Calculated properties

At the ωB97M-V/SMD//B3LYP-D4 with 12 explicit outer waters level, [MoCl₆]2− in water (octahedral triplet, two unpaired electrons) (remark: a species may have a lower form) shows a total intrinsic atomic orbital charge on the outer waters of -0.33 e.

According to ωB97M-V/SMD//B3LYP-D4, the third intermediate in the aqueous cleavage of the Si-N bond of Si(NH2)2-NH in the ring Si(NH2)2NH(SiH2NH)2 (a cluster model of silicon nitride) by HF with H3O⁺ (3 further explicit waters, etchant at 1 mol/L, its parts already together, associative path; at this point: adduct) has a Si-N Wiberg bond order (bond to the leaving group) of 0.61, an intrinsic atomic orbital charge on the central Si of 1.76 e and an intrinsic atomic orbital charge on the leaving N of -1.18 e.

According to PBEsol, Be-doped wurtzite ZnO with Be on 33.3% of cation sites (zero stress, single Zn₃₂Be₁₆O₄₈ SQS, homogeneous polarization switching via the nonpolar h-BN-like phase) (remark: the same calculation in r2SCAN+rVV10 missed its lab check; real films switch at far lower fields) has an intrinsic coercive field from the path's steepest slope (forward) of 27.1 MV/cm and an intrinsic coercive field from the path's steepest slope (backward) of 28.1 MV/cm.

According to r2SCAN-D4/SMD//B3LYP-D4, HF-mediated Ge–Si bond scission in the SiGe model cluster Ge(SiH₃)(OH)₂-SiH₃ in water (adduct-free direct alternative to the lowest reaction path identified, at 1 M etchant with 3 more explicit waters) (remark: this method missed its lab check; ωB97M-V's barriers for Ge and SiGe are far above those from measured etch rates) has a Gibbs energy barrier at 25 °C (largest rise from the reactants or any minimum reached first) of 142.6 kJ/mol.

According to transition-state theory on rev-vdW-DF2//r2SCAN+rVV10, the reaction O-Si(nPr)(OMe)2* + H2O + H2O → O-Si(nPr)(OH)(OMe)* + MeOH + H2O (co-reactant's ligand exchange; following O-H* + Si(nPr)(OMe)3 → O-Si(nPr)(OMe)2* + MeOH; the grafted Si is bonded to one O of the surface) on α-cristobalite SiO2(101) with 4.9 single silanols per nm² (1.63 nm² cell) (remark: r2SCAN+rVV10 missed its lab check on barriers) has a log10 of the rate constant of crossing the barrier in s⁻¹ (from the adsorbed state, 100 °C) of -6.3, a log10 of the rate constant of crossing the barrier in s⁻¹ (from the adsorbed state, 200 °C) of -2.6, a log10 of the rate constant of crossing the barrier in s⁻¹ (from the adsorbed state, 300 °C) of -0.1 and a log10 of the rate constant of crossing the barrier in s⁻¹ (from the adsorbed state, 400 °C) of 1.6.

At the RPBE on rescaled rev-vdW-DF2 geometries level, titanium incorporated at one Si lattice site 3.1 Å beneath the Si-terminated (111) surface of TiSi₂ (C54) (axis convention a < b < c) (remark: the same calculation in rev-vdW-DF2 missed its lab check on pure metals; the clean surface is partly reconstructed) shows a substitution energy (Ti taken from solid Ti, Si returned to solid Si) of 0.31 eV and a segregation energy (from the like site 4.4 Å deep, negative if this site is favored) of -0.47 eV.

According to rev-vdW-DF2//r2SCAN+rVV10, the reaction SnH4(g) + H* → SnH3* + H2(g) (exchange with a surface group; the molecule's Sn atom gives one of its own H atoms to the leaving group, and takes the surface's) at a surface Si atom on H/Si(110) (1.25 nm² slab cell) (remark: not checked against measurements) has an activation barrier (from the adsorbed state) of 1.84 eV, a transition-state energy (relative to the separated reactants) of 1.66 eV, a reverse barrier (from the adsorbed products) of 2.14 eV and an overall barrier (largest rise from any state to a later one, desorption included) of 1.84 eV.

At the scalar-relativistic PBE0 level, an isolated pair of neutral Ga and Pd atoms (lowest electronic state found, head-on collision, by centre-of-mass energy) (remark: not checked against measurements) shows a distance of closest approach (at 1000 eV) of 0.621 Å and a distance of closest approach (at 3000 eV) of 0.4497 Å.

According to rev-vdW-DF2//r2SCAN+rVV10, initially clean Al(100) after adsorption of 3.1 O atoms per nm² (lateral cell area of 1.27 nm²) (remark: a rebuilt layer, which a real surface needn't reach; r2SCAN+rVV10 missed its lab check on level shifts) has a work function of 4.32 eV and a change in work function from the unmodified surface of -0.12 eV.

According to HSE06 on r2SCAN geometries (VASP), the As vacancy at the intrinsic stacking fault on (111) in indium arsenide (InAs) in F4̄3m, no. 216 (charge state +1) (remark: not checked against measurements; uncertain by about 0.005 eV from the potential step across the fault) has a segregation energy (on the site nearest the fault plane, negative if bound, from the side of the polar fault on which the guest's energy is lower) of -0.022 eV and a segregation energy (on the lowest site near the fault, negative if bound, from the side of the polar fault on which the guest's energy is lower) of -0.026 eV.

At the optB88-vdW//rev-vdW-DF2 level, the reaction B2* → 2 B* on Si-terminated tetragonal MoSi2(112) (remark: not checked against measurements; the surface itself rearranges; an adsorbed atom has sunk below the surface) shows a reaction energy (each species adsorbed separately) of -0.11 eV.

According to r2SCAN with HSE06 band edges, a Mn interstitial (Mnᵢ) in germanium (Ge) (remark: an unsure finite-size correction; a lower state may be missing; spin-orbit coupling matters here, and is left out; less sure for a partly filled d or f shell; a charge may not be stable; this method missed its lab check) has a transition level above valence band (+2/+1) of 0.28 eV and a transition level below conduction band (+2/+1) of 0.48 eV.

According to HSE06, β-SrSi2 in I41/amd (r2SCAN structure) has a ballistic conductance per area (across the (001) plane) of 0.214 ×10¹⁵ S/m², a ballistic conductance per area (across the (100) plane) of 0.316 ×10¹⁵ S/m², a ballistic conductance per area (across the (110) plane) of 0.351 ×10¹⁵ S/m², a ballistic conductance per area (across the (101) plane) of 0.310 ×10¹⁵ S/m² and a ballistic conductance per area (across the (111) plane) of 0.347 ×10¹⁵ S/m².

At the rev-vdW-DF2 level, the reaction SiF2I* → SiFI* + F* on Co/Si-terminated CoSi(100) (remark: this method missed its lab check; no saddle was found on the path) shows an energy of the proposed path's top above the adsorbed reactant of 0.58 eV.

At the ωB97X-D3(BJ) level, gaseous B(OH2) (name: aquaboron) (remark: the neutral has a lower form) shows a harmonic wavenumber (mode 1 of 6 in ascending order) of 167 cm-1, a harmonic wavenumber (mode 2 of 6 in ascending order) of 348 cm-1, a harmonic wavenumber (mode 3 of 6 in ascending order) of 545 cm-1, a harmonic wavenumber (mode 4 of 6 in ascending order) of 1586 cm-1, a harmonic wavenumber (mode 5 of 6 in ascending order) of 3758 cm-1 and a harmonic wavenumber (mode 6 of 6 in ascending order) of 3872 cm-1.

According to PW6B95-D3(BJ)//ωB97X-D3(BJ), the reactant complex of the gas-phase abstraction WF6 + SiCl3 → WF5 + SiCl3F (doublet) (remark: not checked against measurements; strong spin-orbit coupling is left out) has an enthalpy at 298 K relative to the separated reactants of -8.5 kJ/mol.

According to PBEsol, Mg at the coincidence-site interface joining Mo(001) to TiN(001) (1 solute per 0.79 nm², 8:9 surface unit cell match, twist angle 45°, TiN strain -0.7% and -0.7%) (remark: the same calculation in r2SCAN missed its lab check; an idealized interface, with no sites tried inside the TiN) has a Rice-Wang change in the work of separation per solute atom (negative if embrittling) (solute on the Mo fracture surface) of -1.40 eV.

According to HSE06 + Boltzmann transport with a constant mean free path, Y2Ni2Sn in Immm (r2SCAN structure, axes a < b < c) (remark: not checked against measurements) has a transverse orbital magnetoresistance Δρ/ρ (averaged over three axes, with field times mean free path at 100 T nm) of 1.8 %, a transverse orbital magnetoresistance Δρ/ρ (averaged over three axes, with field times mean free path at 1000 T nm) of 54 %, a longitudinal orbital magnetoresistance Δρ/ρ (averaged over three axes, with field times mean free path at 100 T nm) of 0.67 % and a longitudinal orbital magnetoresistance Δρ/ρ (averaged over three axes, with field times mean free path at 1000 T nm) of 14 %.

At the r2SCAN+rVV10 level, an unsupported (1̄01) nanosheet comprising 7 cationic layers of m-HfO₂ (P21/c) (clean surface) (remark: not checked against measurements) shows a mean cation Bader charge in cation layer 1 (counted from the surface, mean of both faces) of 2.58 e, a mean cation Bader charge in cation layer 2 (counted from the surface, mean of both faces) of 2.65 e, a mean cation Bader charge in cation layer 3 (counted from the surface, mean of both faces) of 2.65 e and a mean cation Bader charge in cation layer 4 (counted from the surface, mean of both faces) of 2.66 e.

At the r2SCAN+rVV10 on rev-vdW-DF2 geometries level, an ordered monolayer of the sulfonic acid C10H5F17O3S (R-SO3H → RSO3* + ½ H2, R = 1H,1H,2H,2H-perfluorodecyl) on W(110) (clean surface) (remark: not checked against measurements; a small difference, which magnifies errors) shows a reaction energy per added molecule (on going from 2.36 to 2.83 per nm², negative if favourable) of -3.4 eV and a reaction energy per added molecule (on going from 2.83 to 3.54 per nm², negative if favourable) of -3.9 eV.

According to scalar-relativistic LDA, an isolated neutral Cd–Ir atom pair (head-on impact, CM-frame energies, lowest electronic state obtained) (remark: not checked against measurements; lacks spin-orbit coupling, which matters here) has a distance of closest approach (at 1 eV) of 2.001 Å, a distance of closest approach (at 3 eV) of 1.903 Å, a distance of closest approach (at 10 eV) of 1.722 Å, a distance of closest approach (at 30 eV) of 1.497 Å and a distance of closest approach (at 100 eV) of 1.229 Å.

At the harmonic transition-state theory on r2SCAN+rVV10//rev-vdW-DF2 level, the reaction Cu(iPr-amd)* + H* → Cu* + HiPr-amd* on Al-terminated θ-CuAl2(001) (HiPr-amd: N,N'-diisopropylacetamidine, iPr-amd: N,N'-diisopropylacetamidinate) (remark: the same calculation in rev-vdW-DF2 missed its lab check on barriers; the surface itself rearranges; the saddle is only one stage's, and another may be higher; DFT didn't follow the whole path) shows a log10 of the backward rate constant in s⁻¹ (300 °C, per site at unit coverages) of 2.6.

According to rev-vdW-DF2, the reaction CH2CN* + O* → CHCN* + OH* on Co(0001) has a C-H distance in the transition state (breaking bond) of 1.47 Å, a H-O distance in the transition state (forming bond) of 1.24 Å, a magnitude of the transition state's imaginary frequency (rigid slab) of 1478 cm-1, a net Bader charge on the adsorbate in the transition state of -1.65 e and a zero-point correction to the forward barrier of -0.15 eV.

According to RPBE//rev-vdW-DF2, the reaction TiCl2* + H* → TiCl* + HCl* on N/Ti-terminated TiN(100) (remark: the saddle is only one stage's, and another may be higher; freeing the products takes more than this barrier; DFT didn't follow the whole path; a reactant or product has no intact minimum) has an activation barrier from the separately adsorbed reactants of 2.47 eV.

At the PBE0-D3(BJ) level, the gas-phase reaction InH2(SH) → InH2 + SH (remark: not checked against measurements) shows a bond dissociation enthalpy at 298 K of 327.9 kJ/mol and a reaction entropy at 298 K and 1 bar of 139 J/(mol K).

According to r2SCAN+rVV10, normal Al-O bond near the interface of a-HfO₂ on a-Al₂O₃ (0.3 Å into the amorphous Al2O3 from interface 2, total charge 0, reaction: among the atoms of Al-O + H2, a step that breaks H-H and forms Hf-H, Hf-H and O-H) (remark: one path at one site in one model; not checked against measurements) has a reaction energy (final less initial state) of 0.99 eV.

At the r2SCAN on HSE06 geometries level, substitutional P on the Si site (P_Si) in beta-silicon nitride (defect charge -2, electron spin 1/2, point symmetry ~C1) (remark: this charge is never the stable one) shows a net spin on all the N atoms of 0.32 electrons, a net spin on all the P atoms of 0.56 electrons and a net spin on all the Si atoms of 0.11 electrons.

At the ωB97X-D3(BJ) level, gaseous SiCl2(OSiMe3) (name: dichloro(trimethylsiloxo)silicon) shows a zero-point energy of 3.278 eV.

According to r2SCAN+rVV10, Ti(OtBu)4 adsorbed on bare Cu(111) (undissociated, 0.67 molecules/nm²) has a deformation energy of the surface of 0.00 eV, a deformation energy of the adsorbate of 0.03 eV, an interaction energy of the deformed adsorbate and surface of -1.17 eV and a nonlocal dispersion term of the adsorption energy of -0.89 eV.

At the r2SCAN on r2SCAN+rVV10 geometries level, a C atom (bonded to 3 H and Si; one of 2 alike) of intact adsorbed SiMe2(NMe2)2 on bare Mo(110) (coverage 0.89 per nm²) (remark: at best metastable, as a reacted form is lower) shows a Bader charge of C (ground state) of -0.78 e.

According to HSE06 on r2SCAN geometries, a Zn atom (bonded to 4 O; 2.33 Å from the defect) at interstitial H (charge -1; as a hydroxyl; nearest metals Zn at 2.3 Å, In at 2.4 Å, Zn at 2.4 Å, Zn at 2.5 Å and Zn at 2.8 Å) in non-crystalline InGaZnO₄ (remark: such values missed their lab check; a learned potential made the glass; it may ionize in a larger cell; metals trap two of the electrons, and in HSE06 such forms are almost never as stable as charge +1; includes a lasting rearrangement of the glass) has a quadrupole coupling C_Q of ⁶⁷Zn of 28.9 MHz.

At the r2SCAN level, an O atom (bonded to 1 In and 2 Zn; to 1 In and 3 Zn without the defect; 1.52 Å from the defect) at interstitial H (charge -1; as a hydroxyl; nearest metals Zn at 2.4 Å, Zn at 2.5 Å, Zn at 2.5 Å, Zn at 2.6 Å and Zn at 2.7 Å) in amorphous InZnO_x (In/Zn = 1/5) (remark: not checked against measurements; a learned potential made the glass; metals trap two of the electrons, and in HSE06 such forms are almost never as stable as charge +1; includes a lasting rearrangement of the glass; without the cell's charged background, about 0.2 eV higher per unit of positive charge; with the core hole its sign may differ) shows an initial-state O 1s binding-energy shift (relative to its element's mean in the defect-free film) of -0.51 eV and an initial-state O 1s binding-energy shift (relative to the same atom without the defect) of 0.01 eV.